At the PBEsol ΔSCF on r2SCAN+rVV10 geometries level, a C atom (in C9H24HfN3; bonded to 3 H and N; one of 3 alike) of the adsorbed product of the step O-H* + Hf(NEtMe)4 → O-Hf(NEtMe)3* + HNEtMe on a-SiO2 (4.1 OH/nm²) (coverage 0.69 per nm²) (remark: not checked against measurements; one small patch, and a learned potential made the glass; the surface is metastable, as it has a lower form; the product may have lower forms) shows a C 1s core-level shift (CLS) vs. C bonded to 3 H and N in gas-phase TEMAH, averaged over 4 such atoms of 0.30 eV.

According to HSE06 ΔSCF on r2SCAN+rVV10 geometries, a C atom (bonded to 3 H and N; one of 3 alike) of intact adsorbed NMe3 on pristine (-111) facet of m-HfO2 (coverage 0.76 per nm²) (remark: not checked against measurements) has a core-level C 1s binding-energy shift (relative to C bonded to 3 H and N in gaseous NMe3) of 0.01 eV.